First-principles data

Ti6Ru6AsP5 in P-62m, (10-11) surface | r²SCAN+rVV10 | surface formation energy 2.1 J m⁻²
hexagonal Zr$_{3}$B$_{2}$N$_{2}$(20$\bar{2}$1) surface in #187 | DFT-r2SCAN | surface formation energy 2.5 J m⁻²
orthorhombic CuTaSi(101) surface in #62 | DFT-r2SCAN | surface formation energy 2.3 J m⁻²
hexagonal Nb$_{4}$BAs$_{3}$(0001) surface in #194 | DFT-PBEsol | surface formation energy 2.5 J m⁻²
Y2Sc2Te2Se3S2 in P-1, (011) surface | DFT-r2SCAN | surface formation energy 0.3 J m⁻²
orthorhombic Ba$_{2}$Si$_{3}$Te$_{2}$O$_{12}$(311) surface in #43 | DFT-r2SCAN | surface formation energy 0.8 J m⁻²
Cs6HgTl6Ge6 in R-3, (0001) surface | DFT-PBEsol (remark: perhaps lowered by a distortion) | surface formation energy 0.2 J m⁻²
hexagonal Ti$_{2}$Hf$_{3}$Si$_{3}$B(0001) surface in #193 | DFT-r2SCAN | surface formation energy 2.2 J m⁻²